Calculated properties

Mn5Si3-type Ti5Si3 by DFT (PBEsol) => lattice parameter a 7.401 angstrom, lattice parameter c 5.070 angstrom, density ρ 4.469 g/cm^3, average nearest-neighbor distance 2.544 angstrom; vs expt.: a = 7.429 Å (Mn5Si3 type), density 4.32 g/cm³ (hexagonal, theoretical density)